Simulation summary

(-111)-oriented monoclinic HfO₂ after surface hydroxylation (2.3 × 10¹⁴ terminal and 2.3 × 10¹⁴ bridging OH groups/cm²), C atom (bonded to 3 H and Si; one of 2 alike) of intact adsorbed SiMe2(NMe2)2, adsorbed at an areal density of 0.76/nm² by r2SCAN on r2SCAN+rVV10 geometries -> Bader effective charge of carbon in the ground state -0.77 e, q_Bader(C) with the core hole (hole charge included) -1.41 e, increase in the adsorbate's Bader electron population with the core hole (an overestimate of the charge transfer) 0.09, highest minus lowest initial-state C 1s core-level shift (CLS) among like atoms 0.21 eV
InGaZnO₄ with an amorphous structure, O atom (bonded to 2 In and 1 Ga; 2.80 Å from the defect) at interstitial H (charge -1; as H on metal; nearest metals Ga at 1.8 Å, In at 2.0 Å, Ga at 2.9 Å, In at 2.9 Å and In at 3.0 Å) by HSE06 on r2SCAN geometries (remark: such values missed their lab check; a learned potential made the glass; usually not the lowest form at this charge) -> ¹⁷O QCC (C_Q) 5.41 MHz
pristine Ir(111), Cl atom (bonded to Ga, and to Ir of the surface; one of 2 alike) of intact adsorbed GaCl3, adsorbed at an areal density of 0.98/nm² by r2SCAN ΔSCF on r2SCAN+rVV10 geometries (remark: its lab check passed, but had no case like this; at best metastable, as a reacted form is lower) -> Cl 2p3/2 core-level binding energy relative to E_F (calibrated against one experimental peak) 198.05 eV
4H-SiC (space group P63mc), vacancy of Si next to interstitial O, 4H polytype, charge -1, spin 1/2, on the hexagonal site of Si, about Cs symmetry, nucleus: C with 3 Si at 1.82 to 1.84 Å, with the most spin by DFT-HSE06 -> ¹³C hyperfine tensor eigenvalue with the smallest absolute value 59.8 MHz, principal ¹³C hyperfine coupling constant of intermediate magnitude 59.8 MHz, largest-magnitude principal component of the carbon-13 HFC tensor 244 MHz, part of the ¹³C hyperfine constant a_iso due to core-electron spin polarization -70.8 MHz
scandium and tantalum co-doped tetragonal-phase Hf₀.₅Zr₀.₅O₂ (P42/nmc), at 6.25% and 6.25% of cation sites, respectively, stress-free, Hf₁₄Zr₁₄Sc₂Ta₂O₆₄ SQS supercell, one configuration by r2SCAN+rVV10 -> effective CN of Sc 6.3, mean interatomic distance from Sc to its bonded neighbors 2.155 Å, effective CN of Hf 6.5, mean interatomic distance from Hf to its bonded neighbors 2.131 Å, effective CN of Zr 6.7, mean interatomic distance from Zr to its bonded neighbors 2.151 Å
uncovered (111) face of CoSi₂ with a terminal silicon–cobalt–silicon trilayer, C atom (in C6H18N3Si; bonded to 3 H and N; one of 6 alike) of reacted SiH(NMe2)3 (split into C6H18N3Si (on Co and Si) and H (on Co)), adsorbed at an areal density of 0.91/nm² by PBEsol ΔSCF on r2SCAN+rVV10 geometries (remark: not checked against measurements; other products may be lower) -> C 1s core-level shift (CLS) referenced to C with 3 H and one N as bonded neighbors in the free SiH(NMe2)3 molecule, corrected by adding the work function of the adsorbate-free surface 0.01 eV
methylated amorphous SiO2 (a model of SiOCH), with 2.8 Si-CH3 and 1.4 OH per nm², bis(ethylcyclopentadienyl)ruthenium adsorbed on a full inhibitor layer of acetic acid (bound by AcOH + OH* → C2H3O2* + H2O; 0.7 per nm²), 1.45 nm² cell by rev-vdW-DF2//r2SCAN+rVV10 (remark: not checked against measurements; one patch of a glass that a learned potential made; the slab may have a lower form) -> molecular adsorption energy (negative if bound) -0.62 eV
hydrogen interstitial (H_i) in amorphous In-Zn oxide with In:Zn = 1:1, 162-atom supercell, sample 3, E_F at the CBM, referenced to ½H₂ by HSE06 (relaxed in HSE06) (remark: a learned potential made the glass; not checked against measurements) -> E_f at the most stable site (q = +1) -1.32 eV, minimum formation energy across sites in the -1 charge state, excluding non-hydride configurations at -1 1.21 eV